Relaxed structures from a DFT study of interstitial H at the Ga core of the 30° Shockley partial in GaP (F-43m)

They can include metastable forms and reference structures, such as a clean host or a free molecule. Learned potentials proposed many of the starting structures, and made any amorphous part.

The defect in the perfect supercell (Ga288HP288, charge +1), relaxed in r2SCAN:
577
Lattice="20.0321 -18.8864 0 20.0321 18.8864 0 0 0 15.4207" pbc="T T T"
P 15.577 -13.379 -0.002
Ga 17.802 -12.594 -0.001
Ga 24.48 -12.599 -0.001
P 17.798 -10.234 -0.001
P 24.477 -10.235 0
Ga 26.7 -9.452 0.004
Ga 20.02 -9.448 0.002
P 20.008 -7.087 0.005
P 26.709 -7.087 0.002
Ga 15.573 -6.296 -0.001
Ga 22.221 -6.294 0.018
Ga 28.926 -6.272 0.016
P 22.252 -3.935 -0.001
P 28.945 -3.924 0.01
P 35.623 -3.933 0.001
Ga 17.801 -3.148 -0.001
Ga 24.475 -3.142 0.005
Ga 31.176 -3.138 0.004
P 31.165 -0.783 0
P 37.843 -0.787 -0.001
Ga 0.006 -0.001 -0.002
Ga 26.706 0.002 0
Ga 33.394 0.004 -0.001
P 6.678 2.357 -0.001
P 13.354 2.359 -0.001
P 33.387 2.362 -0.002
Ga 28.934 3.15 -0.001
Ga 35.614 3.148 -0.002
P 8.903 5.505 0
P 15.582 5.507 -0.002
P 11.129 8.656 -0.001
P 17.81 8.654 -0.001
Ga 13.362 9.436 -0.001
P 13.384 11.799 0.02
P 20.038 11.802 -0.001
Ga 15.608 12.594 0.005
Ga 17.818 15.74 -0.001
Ga 18.92 -15.741 1.926
P 18.917 -13.38 1.926
P 25.595 -13.381 1.926
Ga 14.465 -12.592 1.926
Ga 21.142 -12.595 1.926
P 14.463 -10.232 1.926
P 21.14 -10.233 1.926
P 27.82 -10.233 1.926
Ga 10.014 -9.445 1.925
Ga 16.686 -9.445 1.927
Ga 23.362 -9.446 1.928
P 10.013 -7.084 1.925
P 16.682 -7.084 1.928
P 23.365 -7.085 1.926
P 30.05 -7.084 1.925
Ga 12.237 -6.297 1.925
Ga 18.903 -6.295 1.932
Ga 25.588 -6.293 1.933
Ga 32.278 -6.291 1.93
P 5.567 -3.937 1.925
P 12.24 -3.936 1.925
P 18.914 -3.935 1.926
P 25.595 -3.935 1.926
P 32.281 -3.933 1.928
Ga 7.792 -3.151 1.925
Ga 14.464 -3.149 1.925
Ga 21.137 -3.145 1.927
Ga 27.817 -3.14 1.935
Ga 34.509 -3.145 1.927
P 1.116 -0.789 1.926
P 7.791 -0.789 1.926
P 14.466 -0.788 1.926
P 21.142 -0.787 1.926
P 27.823 -0.784 1.927
P 34.504 -0.786 1.926
Ga 3.342 -0.003 1.926
Ga 10.016 -0.003 1.925
Ga 16.69 -0.001 1.925
Ga 23.366 0.001 1.927
Ga 30.049 0.004 1.928
Ga 36.731 0.001 1.926
P 3.339 2.358 1.926
P 10.016 2.359 1.926
P 16.692 2.36 1.925
P 23.369 2.36 1.925
P 30.048 2.361 1.926
P 36.726 2.36 1.926
Ga 5.564 3.142 1.926
Ga 12.241 3.145 1.925
Ga 18.918 3.146 1.925
Ga 25.594 3.148 1.925
Ga 32.274 3.149 1.926
P 12.242 5.508 1.926
P 18.92 5.506 1.925
P 25.596 5.507 1.925
P 32.272 5.508 1.926
Ga 7.787 6.289 1.926
Ga 14.469 6.291 1.926
Ga 21.146 6.293 1.925
Ga 27.821 6.295 1.926
P 14.47 8.653 1.927
P 21.147 8.653 1.926
P 27.821 8.654 1.925
Ga 10.013 9.44 1.926
Ga 16.698 9.44 1.926
Ga 23.373 9.441 1.925
P 16.706 11.801 1.931
P 23.375 11.801 1.925
Ga 18.931 12.59 1.928
Ga 25.599 12.588 1.925
P 18.926 14.95 1.927
Ga 21.152 15.737 1.926
P 20.033 -16.527 3.853
Ga 22.258 -15.742 3.853
P 15.579 -13.379 3.853
P 22.256 -13.381 3.853
Ga 17.804 -12.593 3.853
Ga 24.48 -12.596 3.853
P 11.125 -10.232 3.853
P 17.802 -10.232 3.853
P 24.48 -10.233 3.853
Ga 13.35 -9.444 3.853
Ga 20.025 -9.445 3.853
Ga 26.703 -9.447 3.853
P 13.347 -7.084 3.853
P 20.026 -7.084 3.853
P 26.708 -7.085 3.853
Ga 8.902 -6.297 3.853
Ga 15.569 -6.296 3.853
Ga 22.25 -6.295 3.853
Ga 28.932 -6.293 3.853
P 8.903 -3.937 3.853
P 15.576 -3.935 3.853
P 22.254 -3.936 3.853
P 28.938 -3.934 3.853
P 35.619 -3.935 3.853
Ga 4.456 -3.15 3.853
Ga 11.128 -3.15 3.853
Ga 17.8 -3.147 3.853
Ga 24.476 -3.145 3.853
Ga 31.165 -3.143 3.853
P 4.454 -0.789 3.853
P 11.128 -0.788 3.853
P 17.803 -0.787 3.853
P 24.482 -0.787 3.853
P 31.164 -0.785 3.853
P 37.842 -0.788 3.853
Ga 0.004 -0.002 3.853
Ga 6.679 -0.004 3.853
Ga 13.353 -0.002 3.853
Ga 20.028 0.001 3.853
Ga 26.706 0.004 3.853
Ga 33.391 0.002 3.853
P 6.678 2.358 3.853
P 13.354 2.36 3.853
P 20.031 2.36 3.853
P 26.708 2.362 3.853
P 33.387 2.361 3.853
Ga 8.902 3.143 3.853
Ga 15.58 3.145 3.853
Ga 22.256 3.147 3.853
Ga 28.934 3.149 3.853
Ga 35.614 3.148 3.853
P 8.902 5.507 3.853
P 15.581 5.506 3.853
P 22.258 5.507 3.853
P 28.934 5.508 3.853
Ga 11.128 6.293 3.853
Ga 17.808 6.293 3.853
Ga 24.483 6.294 3.853
Ga 31.159 6.295 3.853
P 11.128 8.656 3.853
P 17.809 8.653 3.853
P 24.484 8.653 3.853
Ga 13.356 9.441 3.853
Ga 20.036 9.44 3.853
Ga 26.709 9.441 3.853
P 13.358 11.803 3.853
P 20.041 11.801 3.853
P 26.71 11.802 3.853
Ga 15.588 12.592 3.853
Ga 22.266 12.589 3.853
P 22.263 14.949 3.853
Ga 17.815 15.739 3.853
Ga 18.92 -15.741 5.78
P 18.917 -13.38 5.78
P 25.595 -13.381 5.78
Ga 14.465 -12.592 5.78
Ga 21.142 -12.595 5.78
P 14.463 -10.232 5.78
P 21.14 -10.233 5.78
P 27.82 -10.233 5.78
Ga 10.014 -9.445 5.781
Ga 16.686 -9.445 5.779
Ga 23.362 -9.446 5.777
P 10.013 -7.084 5.781
P 16.682 -7.084 5.778
P 23.365 -7.085 5.779
P 30.05 -7.084 5.781
Ga 12.237 -6.297 5.781
Ga 18.902 -6.295 5.774
Ga 25.588 -6.293 5.773
Ga 32.278 -6.291 5.776
P 5.567 -3.937 5.78
P 12.24 -3.936 5.781
P 18.914 -3.935 5.78
P 25.595 -3.935 5.779
P 32.281 -3.933 5.778
Ga 7.792 -3.151 5.78
Ga 14.464 -3.149 5.78
Ga 21.137 -3.145 5.778
Ga 27.817 -3.14 5.771
Ga 34.509 -3.145 5.779
P 1.116 -0.789 5.78
P 7.791 -0.789 5.78
P 14.466 -0.788 5.78
P 21.142 -0.787 5.78
P 27.822 -0.784 5.779
P 34.503 -0.786 5.78
Ga 3.342 -0.003 5.78
Ga 10.016 -0.003 5.78
Ga 16.691 -0.001 5.781
Ga 23.366 0.001 5.779
Ga 30.049 0.004 5.779
Ga 36.731 0.001 5.78
P 3.339 2.358 5.78
P 10.016 2.359 5.78
P 16.692 2.36 5.781
P 23.369 2.36 5.781
P 30.048 2.361 5.78
P 36.726 2.36 5.78
Ga 5.564 3.142 5.78
Ga 12.241 3.145 5.78
Ga 18.918 3.146 5.78
Ga 25.594 3.148 5.781
Ga 32.274 3.149 5.78
P 12.242 5.508 5.78
P 18.92 5.506 5.781
P 25.596 5.507 5.781
P 32.272 5.508 5.78
Ga 7.787 6.289 5.78
Ga 14.469 6.291 5.78
Ga 21.146 6.293 5.781
Ga 27.821 6.295 5.78
P 14.47 8.653 5.779
P 21.147 8.653 5.78
P 27.821 8.654 5.781
Ga 10.013 9.44 5.78
Ga 16.698 9.44 5.78
Ga 23.373 9.441 5.78
P 16.706 11.801 5.775
P 23.375 11.801 5.781
Ga 18.931 12.59 5.778
Ga 25.599 12.588 5.781
P 18.926 14.95 5.779
Ga 21.152 15.737 5.78
P 20.033 -16.527 7.708
Ga 22.258 -15.743 7.708
P 15.577 -13.379 7.707
P 22.255 -13.381 7.707
Ga 17.802 -12.594 7.707
Ga 24.48 -12.599 7.707
P 11.126 -10.232 7.708
P 17.797 -10.234 7.707
P 24.477 -10.235 7.706
Ga 26.7 -9.452 7.702
Ga 13.351 -9.444 7.708
Ga 20.02 -9.448 7.704
P 13.35 -7.084 7.708
P 20.007 -7.087 7.701
P 26.709 -7.087 7.704
Ga 8.902 -6.298 7.708
Ga 15.573 -6.296 7.707
Ga 22.221 -6.294 7.687
Ga 28.926 -6.272 7.69
P 8.903 -3.937 7.708
P 15.577 -3.936 7.708
P 22.252 -3.935 7.707
P 28.945 -3.924 7.696
P 35.623 -3.933 7.705
Ga 4.455 -3.151 7.708
Ga 11.128 -3.15 7.708
Ga 17.801 -3.148 7.707
Ga 24.475 -3.142 7.701
Ga 31.176 -3.138 7.702
P 4.453 -0.79 7.708
P 11.128 -0.789 7.708
P 17.804 -0.788 7.708
P 24.481 -0.786 7.708
P 31.165 -0.783 7.706
P 37.843 -0.787 7.707
Ga 0.006 -0.001 7.707
Ga 6.679 -0.005 7.708
Ga 13.353 -0.002 7.708
Ga 20.028 0 7.707
Ga 26.706 0.002 7.706
Ga 33.394 0.004 7.707
P 6.678 2.357 7.707
P 13.354 2.359 7.707
P 20.031 2.36 7.708
P 26.709 2.36 7.709
P 33.387 2.362 7.707
Ga 8.903 3.141 7.708
Ga 15.58 3.145 7.708
Ga 22.256 3.147 7.708
Ga 28.934 3.149 7.707
Ga 35.614 3.148 7.707
P 8.903 5.505 7.706
P 15.582 5.507 7.707
P 22.258 5.506 7.708
P 28.934 5.508 7.708
Ga 11.129 6.289 7.708
Ga 17.808 6.293 7.708
Ga 24.483 6.294 7.708
Ga 31.159 6.295 7.708
P 11.129 8.656 7.707
P 17.81 8.654 7.707
P 24.484 8.653 7.708
Ga 13.362 9.436 7.707
Ga 20.036 9.441 7.708
Ga 26.709 9.441 7.708
P 13.384 11.799 7.686
P 20.038 11.802 7.707
P 26.71 11.801 7.708
Ga 15.608 12.594 7.701
Ga 22.264 12.589 7.708
P 22.262 14.949 7.708
Ga 17.818 15.74 7.707
Ga 18.92 -15.742 9.635
P 18.913 -13.382 9.635
P 25.594 -13.384 9.635
Ga 14.465 -12.592 9.635
Ga 21.137 -12.6 9.633
P 14.463 -10.232 9.635
P 21.129 -10.238 9.633
P 27.821 -10.234 9.63
Ga 23.349 -9.458 9.625
Ga 10.014 -9.445 9.636
Ga 16.687 -9.445 9.635
P 10.014 -7.085 9.636
P 16.684 -7.085 9.635
P 23.313 -7.093 9.618
P 30.108 -7.095 9.583
Ga 12.238 -6.297 9.636
Ga 18.905 -6.296 9.633
Ga 25.507 -6.278 9.556
Ga 32.349 -6.286 9.611
P 5.566 -3.937 9.636
P 12.24 -3.936 9.636
P 18.914 -3.936 9.635
P 25.593 -3.931 9.636
P 32.292 -3.927 9.631
Ga 7.791 -3.151 9.636
Ga 14.464 -3.149 9.636
Ga 21.136 -3.146 9.633
Ga 27.82 -3.144 9.605
Ga 34.522 -3.14 9.633
P 1.116 -0.789 9.635
P 7.791 -0.79 9.636
P 14.466 -0.788 9.636
P 21.141 -0.788 9.636
P 27.822 -0.788 9.636
P 34.507 -0.782 9.634
Ga 3.342 -0.005 9.635
Ga 10.016 -0.004 9.636
Ga 16.691 -0.001 9.636
Ga 23.365 0.001 9.635
Ga 30.05 0.006 9.63
Ga 36.735 0.002 9.635
P 3.338 2.357 9.635
P 10.016 2.358 9.636
P 16.692 2.359 9.636
P 23.369 2.359 9.636
P 30.047 2.363 9.635
P 36.726 2.361 9.635
Ga 5.564 3.139 9.634
Ga 12.242 3.142 9.635
Ga 18.918 3.146 9.636
Ga 25.595 3.147 9.636
Ga 32.275 3.149 9.634
P 12.244 5.505 9.634
P 18.919 5.507 9.636
P 25.596 5.506 9.636
P 32.272 5.508 9.635
Ga 7.79 6.281 9.634
Ga 14.471 6.29 9.636
Ga 21.145 6.294 9.636
Ga 27.821 6.294 9.636
P 14.474 8.653 9.634
P 21.146 8.654 9.636
P 27.821 8.654 9.636
Ga 10.025 9.414 9.648
Ga 16.702 9.441 9.635
Ga 23.372 9.441 9.636
P 16.705 11.802 9.634
P 23.373 11.801 9.636
Ga 18.931 12.59 9.635
Ga 25.599 12.588 9.636
P 18.926 14.95 9.635
Ga 21.152 15.737 9.635
P 20.028 -16.533 11.563
Ga 22.252 -15.754 11.563
P 15.579 -13.376 11.563
P 22.24 -13.395 11.563
Ga 17.803 -12.592 11.563
Ga 24.462 -12.628 11.563
P 24.436 -10.27 11.563
P 11.126 -10.232 11.563
P 17.799 -10.232 11.563
Ga 26.667 -9.558 11.563
Ga 13.351 -9.445 11.563
Ga 20.021 -9.447 11.563
P 26.366 -7.205 11.563
P 13.35 -7.084 11.563
P 20.014 -7.086 11.563
H 27.708 -6.731 11.56
Ga 8.902 -6.298 11.563
Ga 15.573 -6.296 11.563
Ga 22.229 -6.292 11.563
Ga 29.482 -6.103 11.564
P 8.903 -3.937 11.563
P 15.577 -3.936 11.563
P 22.25 -3.935 11.563
P 28.964 -3.861 11.563
P 35.623 -3.934 11.563
Ga 4.455 -3.151 11.563
Ga 11.128 -3.15 11.563
Ga 17.801 -3.148 11.563
Ga 24.47 -3.144 11.563
Ga 31.22 -3.096 11.563
P 4.453 -0.79 11.563
P 11.128 -0.789 11.563
P 17.803 -0.788 11.563
P 24.48 -0.788 11.563
P 31.176 -0.755 11.563
P 37.842 -0.789 11.563
Ga 0.003 -0.005 11.563
Ga 6.679 -0.005 11.563
Ga 13.354 -0.003 11.563
Ga 20.027 0 11.563
Ga 26.705 0 11.563
Ga 33.408 0.016 11.563
P 6.677 2.357 11.563
P 13.354 2.359 11.563
P 20.03 2.359 11.563
P 26.709 2.358 11.563
P 33.392 2.37 11.563
Ga 8.903 3.14 11.563
Ga 15.58 3.144 11.563
Ga 22.255 3.147 11.563
Ga 28.934 3.148 11.563
Ga 35.618 3.152 11.563
P 8.903 5.505 11.563
P 15.582 5.506 11.563
P 22.257 5.506 11.563
P 28.934 5.507 11.563
Ga 11.133 6.278 11.563
Ga 17.808 6.293 11.563
Ga 24.483 6.294 11.563
Ga 31.159 6.295 11.563
P 11.146 8.645 11.563
P 17.81 8.654 11.563
P 24.484 8.654 11.563
Ga 13.373 9.439 11.563
Ga 20.037 9.441 11.563
Ga 26.709 9.441 11.563
P 13.376 11.803 11.563
P 20.038 11.802 11.563
P 26.71 11.801 11.563
Ga 15.605 12.593 11.563
Ga 22.264 12.589 11.563
P 22.262 14.95 11.563
Ga 17.818 15.739 11.563
Ga 18.92 -15.742 13.492
P 18.913 -13.382 13.492
P 25.594 -13.384 13.492
Ga 14.465 -12.592 13.492
Ga 21.137 -12.6 13.493
P 14.463 -10.232 13.491
P 21.129 -10.238 13.493
P 27.821 -10.234 13.496
Ga 23.349 -9.459 13.502
Ga 10.014 -9.445 13.491
Ga 16.687 -9.445 13.492
P 10.014 -7.085 13.491
P 16.684 -7.085 13.491
P 23.314 -7.093 13.508
P 30.108 -7.095 13.544
Ga 12.238 -6.297 13.491
Ga 18.905 -6.296 13.493
Ga 32.349 -6.286 13.517
P 5.566 -3.937 13.491
P 12.24 -3.936 13.491
P 18.913 -3.936 13.491
P 25.593 -3.931 13.49
P 32.292 -3.927 13.496
Ga 7.791 -3.151 13.491
Ga 14.464 -3.149 13.491
Ga 21.136 -3.146 13.493
Ga 27.82 -3.144 13.521
Ga 34.522 -3.14 13.494
P 1.116 -0.789 13.491
P 7.791 -0.79 13.491
P 14.466 -0.788 13.491
P 21.141 -0.788 13.491
P 27.823 -0.788 13.49
P 34.507 -0.782 13.492
Ga 3.342 -0.005 13.492
Ga 10.016 -0.004 13.491
Ga 16.691 -0.001 13.491
Ga 23.365 0.001 13.492
Ga 30.05 0.006 13.497
Ga 36.735 0.002 13.492
P 3.338 2.357 13.491
P 10.016 2.358 13.491
P 16.692 2.359 13.491
P 23.369 2.359 13.491
P 30.047 2.363 13.492
P 36.726 2.361 13.492
Ga 5.564 3.139 13.492
Ga 12.242 3.142 13.492
Ga 18.918 3.146 13.491
Ga 25.595 3.147 13.491
Ga 32.275 3.15 13.492
P 12.244 5.505 13.493
P 18.919 5.507 13.491
P 25.596 5.506 13.491
P 32.272 5.508 13.491
Ga 7.79 6.281 13.493
Ga 14.471 6.29 13.491
Ga 21.145 6.294 13.491
Ga 27.821 6.294 13.491
P 14.474 8.653 13.493
P 21.146 8.654 13.491
P 27.821 8.654 13.491
Ga 10.025 9.414 13.479
Ga 16.702 9.441 13.492
Ga 23.372 9.441 13.491
P 16.704 11.802 13.493
P 23.373 11.801 13.491
Ga 18.931 12.59 13.492
Ga 25.599 12.588 13.491
P 18.926 14.95 13.492
Ga 21.152 15.737 13.491
Ga 25.508 -6.278 13.57
P 20.033 -16.527 15.419
Ga 22.258 -15.743 15.419
P 22.255 -13.381 15.419
P 11.126 -10.232 15.419
Ga 13.351 -9.444 15.419
P 13.35 -7.084 15.419
Ga 8.902 -6.298 15.418
P 8.903 -3.937 15.418
P 15.577 -3.936 15.419
Ga 4.455 -3.151 15.419
Ga 11.128 -3.15 15.418
P 4.453 -0.79 15.419
P 11.128 -0.789 15.419
P 17.804 -0.788 15.419
P 24.481 -0.785 15.419
Ga 6.679 -0.005 15.419
Ga 13.353 -0.002 15.419
Ga 20.028 0 15.419
P 20.031 2.36 15.418
P 26.709 2.36 15.418
Ga 8.903 3.141 15.419
Ga 15.58 3.145 15.419
Ga 22.256 3.147 15.419
P 22.258 5.506 15.418
P 28.934 5.508 15.419
Ga 11.129 6.289 15.419
Ga 17.808 6.293 15.419
Ga 24.483 6.294 15.418
Ga 31.159 6.295 15.419
P 24.484 8.653 15.418
Ga 20.036 9.441 15.419
Ga 26.709 9.441 15.418
P 26.71 11.801 15.418
Ga 22.264 12.589 15.419
P 22.262 14.949 15.419
